At the DFT-PBEsol level, the (110) surface of W3Mo4 in C2/m (8.6 Å film) shows a mean NN distance of 2.600 Å, a film thickness t from the outermost nuclear positions of 7.605 Å and a minimum interatomic distance of 2.500 Å.